r2SCAN+rVV10 gives the (0001) facet of In2 N5 Sc6 (P6_3/mmc) a work function of 4.37 eV. PBEsol gives the (021) facet of C4 Hf3 U1 (Cmmm) a work function of 3.22 eV. r²SCAN predicts that the (011) surface of OsPd8Au3Sn12 (P2/m) has a work function of 4.46 eV. PBEsol predicts that the (010) surface of HfCd (Cmcm) has a work function of 4.33 eV. r²SCAN predicts that the (122) surface of Fe7Co4Ga (P-1) has a work function of 4.83 eV. PBEsol gives the (110) surface of TaNb2O6 (P42/mnm) a work function of 4.03 eV. r²SCAN gives the (101) facet of MoPt2-type VPt2 a work function of 5.01 eV. r²SCAN gives the (010) facet of Ir3 O8 Ru1 (Immm) a work function of 5.69 eV. r²SCAN predicts that the (010) surface of LiNiSn (Pmmn) (no spin) has a work function of 4.01 eV. r²SCAN predicts that the (001) facet of K1 O6 Ru2 Ti1 (Cmcm) has a work function of 2.34 eV. r2SCAN+rVV10 predicts that the (3-1-21) facet of Ge6 Sn1 (R-3) has a work function of 4.58 eV. r²SCAN gives the (210) facet of Ir2 Si1 (Fm-3m) a work function of 5.36 eV.